When unstrained TiO2 (anatase, I41/amd) is measured, the smallest direct gap is 3.5 eV. r2SCAN+rVV10+SOC gives titanium dioxide (TiO2) in C2/m (on the lattice of ZrO2) a calculated smallest valence-to-conduction band gap at the same k-point of 2.409 eV.